First-principles data

oxygen vacancy with 2 incorporated fluorine atoms near the interface of amorphous SiO₂ on amorphous InGaZnO₄, 2.2 Å into the amorphous InGaZnO4 from interface 2 by HSE06 (remark: one site in one model; the defect moves or rebonds away from this site; an unsure charge correction; a lower structure may be missing; not checked against measurements) => E_reaction (passivation, F₂ reservoir) at EF = E_midgap of amorphous InGaZnO₄, negative for exothermic -4.54 eV, reaction energy of defect + 2 HF → passivated defect + H₂ (negative if exothermic), Fermi level at mid-gap of amorphous InGaZnO₄ 1.27 eV
oxygen vacancy with 2 incorporated fluorine atoms near the interface of amorphous Al₂O₃ on amorphous InGaZnO₄, 1.2 Å into the amorphous Al2O3 from interface 1 by r²SCAN (remark: one site in one model; includes a wider rearrangement of the stack; a lower structure may be missing; not checked against measurements) => E_reaction (passivation, F₂ reservoir) at EF = E_midgap of amorphous InGaZnO₄, negative for exothermic -4.89 eV, reaction energy of defect + 2 HF → passivated defect + H₂ (negative if exothermic), Fermi level at mid-gap of amorphous InGaZnO₄ 0.75 eV